Computed values

## clean Ru(0001), surface Ru atom (bonded to 9 Ru, and to Cl of the adsorbate; level with the adsorbate-free surface's top heavy atom; one of 3 alike) beside the adsorbed product of the step HfCl4 → HfCl3* + Cl*, surface coverage 0.99 nm⁻²
RPBE ΔSCF on r2SCAN+rVV10 geometries results
remark: its lab check passed, but had no case like this; the product may have lower forms
EB(Ru 3d5/2) (EF = 0, calibrated to one experimental line): 279.75 eV
ΔBE(Ru 3d5/2) vs. the substrate peak: -0.24 eV